| Formula | Functional | Remark | Base-10 logarithm of the forward reaction rate constant in s⁻¹ at 200 °C | Base-10 logarithm of the forward reaction rate constant in s⁻¹ at 300 °C | Base-10 logarithm of the forward reaction rate constant in s⁻¹ at 400 °C | 300 °C reverse rate constant per site at unit coverages, log10(k/s⁻¹) | log10 γ at 300 °C, γ = reaction probability per gas-surface collision |
|---|---|---|---|---|---|---|---|
| reaction Al(CH3)2(Cp)* → Al(CH3)2* + (Cp)* on Al-terminated Al3Ta(110) | harmonic transition-state theory on rev-vdW-DF2 | this method missed its lab check on barriers; the barrier may be far too high, as the path may not begin at the reactant's lowest pose | 9.6 | 10.3 | 10.8 | 9.2 | 0.0 |